Computed values

Calculations on an F atom (bonded to Xe) of intact adsorbed XeF2 on hydroxylated monoclinic HfO2(001) surface (7.6 bridging OH/nm²) (areal coverage of 0.95 per square nanometer) with PBEsol ΔSCF on r2SCAN+rVV10 geometries (remark: its lab check passed, but had no case like this; at best metastable, as a reacted form is lower; less sure, as electrons probably drifted into a level that the hole pulls down) yield a core-level F 1s binding energy (from the vacuum level of the adsorbate-free surface, calibrated to one measured line) of 690.19 eV.